Calculated properties

Crystal & Symmetry & System & Theory & Remark & Result \\
\hline
ZrIn2Al & I4/mmm & Ga substituting for Al, 1 in 9 & PBEsol & - & ΔE$_{sub}$ -0.2 eV \\
NiCo$_{2}$O$_{4}$ & I4$_{1}$/amd & Pt substituting for Ni (Pt$_{Ni}$), 1 in every 4 substituted & vdW-DF & doubtful: it includes the strain energy of another functional's geometry & ΔE$_{sub}$ 2.9 eV \\
Cs2BaSrTe2F2 & P4mm & - & vdW-DF3-opt2 & - & arithmetic mean of the Voigt and Reuss shear moduli 9.98 GPa; VRH-averaged elastic modulus E 26.67 GPa; maximum zone-centre vibrational frequency of the computational cell 233.7 cm⁻¹; Poisson's ratio (Hill) 0.336 \\
HfPd$_{2}$Au & P4/mmm & (1 1 0) surface plane, 7.3 Å thick film & r2SCAN & - & mean NN distance 2.748 Å; slab thickness d between the centres of the outermost atoms 5.069 Å; minimum interatomic distance 2.718 Å \\
Zn$_{3}$Ta$_{2}$O$_{8}$ & C2/c & P substituting for O (P$_{O}$) (site 4 of 4), 1 in every 16 substituted & PBEsol & - & total magnetic moment per cell 1 μ_B; highest spin moment of any atom 0.395 μ_B \\
NaPSe3 & C2/m & (110) surface, 12.0 Å film & revTPSS & - & ionisation energy 5.6 eV \\
Bi$_{4}$Si$_{3}$O$_{12}$ & I$\bar{4}$3d & Rh substituting for Si (Rh$_{Si}$), 1 in every 6 substituted & r2SCAN & - & ΔE$_{sub}$ 9.3 eV \\
Yb$_{2}$CoNi$_{3}$Si$_{4}$ & C222 & - & AM05 & doubtful: it includes the strain energy of another functional's geometry & formation energy per atom -0.8 eV atom⁻¹ \\
Ti$_{4}$C$_{3}$Bi & P6$_{3}$/mmc & N substituting for C (N$_{C}$) (site 1 of 2), dopant: N, 16.7% & r2SCAN & - & DOS within ~0.4 eV of E$_{F}$ 0.497 states/eV per atom \\
Pt$_{2}$Pd$_{7}$ & P$\bar{3}$1m & (11$\bar{2}$0) surface plane, 9.5 Å thick film & r2SCAN & - & mean NN distance 2.688 Å; slab thickness d between the centres of the outermost atoms 8.545 Å; minimum interatomic distance 2.678 Å \\
Ti$_{3}$NiS$_{6}$ & R$\bar{3}$ & Pt substituting for Ti (Pt$_{Ti}$) (site 2 of 2), dopant: Pt, 8.33% & r2SCAN & - & DOS within ~0.4 eV of E$_{F}$ 0.490 states/eV per atom \\
BiSb$_{3}$S$_{2}$Se$_{2}$Te$_{2}$ & Cm & - & SevenNet-0 (machine-learned potential) & doubtful: it includes the strain energy of another functional's geometry & formation energy per atom -0.3 eV atom⁻¹ \\
ZrRh$_{5}$Si & P4/mmm & - & HSE12 & - & DOS within ~0.4 eV of E$_{F}$ 0.475 states/eV per atom \\
LaCoPdSb$_{2}$ & P4/nmm & (1 1 0) surface plane, 6.8 Å thick film & r2SCAN & - & DOS within ~0.2 eV of E$_{F}$ 0.744 states/eV per atom \\
Sr$_{2}$CuO$_{3}$ & Immm & - & vdW-DF3-opt2 & - & DOS within ~0.4 eV of E$_{F}$ 0.129 states/eV per atom \\
YRuCo$_{2}$Ga$_{4}$ & R$\bar{3}$m & (10$\bar{1}$0) surface plane, 3.5 Å thick film & HSE12s & doubtful: it includes the strain energy of another functional's geometry & surface energy γ 0.9 J/m^2 \\